DFT results

At the HSE06 ΔSCF on r2SCAN+rVV10 geometries level, a Hf atom (in C4H13HfN2O; bonded to O and 2 N, and to 2 O of the surface) of the adsorbed product of the step O-Hf(NMe2)3* + H2O → O-Hf(NMe2)2(OH)* + HNMe2 (earlier: Hf(NMe2)4 binds at O-H and loses NMe2 as HNMe2) on hydroxylated (-111) face of monoclinic-phase HfO2 bearing 2.3 terminal and 2.3 bridging OH groups per square nanometer (surface coverage 0.76 nm⁻²) (remark: not checked against measurements; the product may have lower forms; less sure for a transition metal in a compound) shows a Hf 4f7/2 binding energy shift relative to Hf bonded to 4 N in gas-phase Hf(NMe2)4 of 0.73 eV.